DFT results

HSE06 run on La2GaFeO6 [R-3, No. 148] (remark: not the ground state) finished: mean atomic volume = 11.9 A^3/atom
optB88-vdW run on Mg2Pd3Sb [P-3m1] finished: mean atomic volume = 17.0 A^3/atom
PBEsol run on B2 CoGa, uniaxial strain ∥ [001]: -1% (remark: without LO-TO splitting) finished: highest optical phonon frequency at Γ = 245 cm-1
rMS-RPBEl run on ordered PbTe0.6S0.2Se0.2 [Cm, No. 8] (remark: doubtful) finished: hole eff. mass (directional harmonic avg.) = 0.176 m0
r2SCAN run on BaZn2GeGa [I4mm, No. 107] finished: DOS within ~0.2 eV of E_F = 0.319 states/eV per atom
HSE06 run on ZnMoN2 [P63/mmc], +0.75% biaxial strain in the (10-10) plane finished: c-axis lattice parameter = 10.77 Å, theoretical density = 8.053 g/cm³, ⟨d_NN⟩ = 2.116 Å, minimum distance from Zn to its nearest neighbors = 2.178 Å, longest Zn bond length in the first coordination shell = 2.195 Å, out-of-plane strain normal to (10-10) = -0.443 %
BEEF-vdW run on LaPdSi [P-6m2, No. 187] finished: DOS within ~0.2 eV of E_F = 0.826 states/eV per atom, average v_F = 3.484 10⁵ m/s
PBEsol run on ordered ZrAs0.5P0.5 [R3m, No. 160] (remark: without LO-TO splitting) finished: highest optical phonon frequency at Γ = 390 cm-1
r2SCAN run on Rb2KNbO4 [I-42m, No. 121] finished: electron effective mass = 0.61 m0
optB88-vdW run on ScVSi [P4/nmm] finished: magnetic moment per atom = 0.15 μB per atom
HISS run on MnSb2 [I4/mcm] finished: mean atomic volume = 23.4 A^3/atom
r2SCAN run on CuNi2Co3 [P4/mmm, No. 123], keeping the PtNi2Co3 lattice finished: magnetic moment per atom = 1.19 μB per atom
HSE06 run on ZrNbAl2Ga2 [Imm2, No. 44] finished: longitudinal sound velocity v_l (polycrystalline) = 6.362 km s⁻¹, transverse sound velocity v_t of the polycrystalline aggregate = 3.795 km s⁻¹, elastic-constant Debye temperature T_D = 493.5 K
PBEsol run on Ir2CuAl4 [R-3m] finished: lowest zone-center optical phonon frequency (negative if imaginary) = 70.82 cm-1
PET-OMat-S (machine-learned potential) run on AgCu2PS4 [Pmn2_1, No. 31], -0.8% (001) biaxial strain finished: mean atomic volume = 18.6 A^3/atom
rev-vdW-DF2 run on kotulskite (PdTe) [P6_3/mmc, No. 194] (remark: without LO-TO splitting) finished: highest optical phonon frequency at Γ = 165 cm-1
LDA run on MgZn2Cd4O7 [Imm2, No. 44] finished: mean atomic volume = 13.8 A^3/atom
r2SCAN run on Sr2CuO2F [R-3m, No. 166] finished: unit-cell edge length a = 3.944 Å, c-axis lattice parameter = 24.42 Å, theoretical density = 4.388 g/cm³, ⟨d_NN⟩ = 2.153 Å
r2SCAN run on Zr3Pd2PtZn3In3 [Imm2, No. 44] finished: average nearest-neighbor distance around Pd (CN = 8) = 2.854 Å
SevenNet-0 (machine-learned potential) run on ordered Cs0.5Rb1.5KAs [P3m1, No. 156], uniaxial strain ∥ [0001]: -1% finished: E_strain = 0.186 meV atom⁻¹, σ (uniaxial, tension positive) = -0.140 GPa
PET-OMat-S (machine-learned potential) run on ZrMo2SiC4 [P3m1] finished: mean atomic volume = 13.0 A^3/atom
PET-OMat-S (machine-learned potential) run on TaZrWMo [P4mm] finished: K_0 = 180 GPa
rSCAN run on MgLaCu2Zn2 [P-3m1, No. 164] (remark: doubtful: it includes the strain energy of another functional's geometry) finished: formation enthalpy = -0.23 eV per atom
PBEsol+DMFT run on L10 CoPt [P4/mmm], +2% uniaxial strain along [001] finished: maximum PM-phase persistent d-shell moment = 1.453 μB, maximum instantaneous local moment of a d shell = 1.868 μB, m*/m_band = 3.446
r2SCAN+SOC run on LiMoOsGa [F-43m, No. 216] finished: mean atomic volume = 13.7 A^3/atom
r2SCAN run on In2Ga2Al3As7 [R3m, No. 160] finished: mean atomic volume = 24.4 A^3/atom
HSE06 run on BaMg2Au2 [I4/mmm, No. 139] finished: computed bandgap energy = 0.00 eV
optB88-vdW run on Nb3SeTe8 [C2/m], +2.25% shear strain between [100] and [010] finished: computed bandgap energy = 0.00 eV
AM05 run on MgZnPb2As4 [I-4] finished: computed bandgap energy = 0.00 eV
HSE06 run on V2W3 [R-3m, No. 166] finished: K_0 = 278 GPa
HSE06 run on CaCu4In [F-43m, No. 216] (remark: without LO-TO splitting) finished: highest optical phonon frequency at Γ = 234 cm-1
SevenNet-0 (machine-learned potential) run on Ba2CaO3 [Immm, No. 71] finished: mean atomic volume = 19.3 A^3/atom